Within LDA, the strontium palladium fluoride SrPdF₆ [Fm3̄m, No. 225] (remark: doubtful: it includes the strain energy of another functional's geometry) is found to have a formation energy of -2.4 eV per atom.
Ni4PtAl5 [P4/mmm] was studied in r2SCAN, where its formation energy equals -0.7 eV per atom.
Within r2SCAN-L, the hafnium aluminum carbide Hf₂AlC [R3m, No. 160] (remark: doubtful: it includes the strain energy of another functional's geometry) is found to have a formation energy of -0.7 eV per atom.
Al₄N₃Sb [Pm, No. 6] was studied in HSE06, where its formation energy equals -0.7 eV per atom.